Computed values

Compound, Symmetry, System, Functional, Remark, Surface energy [J/m²]
KPrO₂, R3̄m, "(112̄0) surface plane, 3.6 Å film", MACE-MPA-0 (machine-learned potential), -, 0.72
MgHfIr2, P4/mmm, "(110) surface, 4.5 Å film", DFT-r2SCAN, -, 1.96
ScPt₂Si, Cmcm, "(0 1 0) surface plane, 4.9 Å film", DFT-r2SCAN, -, 1.91
In₂GeSTe₂, I4mm, "(1 1 0) surface plane, 11.8 Å film", vdW-DF2, doubtful: it includes the strain energy of another functional's geometry, 0.07
Be₃ZnCd₂Se₃Te₃, P31m, "(101̄0) surface plane, 18.3 Å film", TM, doubtful: it includes the strain energy of another functional's geometry, 0.35
Zr₂Rh₂Au, P4/mbm, "(1 0 0) surface plane, 3.7 Å film", DFT-HSE06, doubtful: it includes the strain energy of another functional's geometry, 1.88
pyrite-type palladium diselenide, -, "(0 1 0) surface plane, 6.0 Å film", DFT-HSE06, doubtful: it includes the strain energy of another functional's geometry, -0.11
TaCuGe, Pnma, "(0 0 1) surface plane, 3.7 Å film", HSE12s+SOC, doubtful: it includes the strain energy of another functional's geometry, 2.04
Hf₅C₄N, I4/m, "(0 0 1) surface plane, 9.2 Å film", DFT-r2SCAN, -, 1.84
Pd₈Cu₃, C2/m, "(1 0 0) surface plane, 8.3 Å film", PET-OMat-S (machine-learned potential), -, 1.63
La₂Rh₃Ge, P6₃/mmc, "(101̄0) surface plane, 4.9 Å film", DFT-r2SCAN, -, 1.28
CoPt₂Cu₄, Immm, "(1 0 0) surface plane, 4.0 Å film", MACE-MPA-0 (machine-learned potential), -, 1.71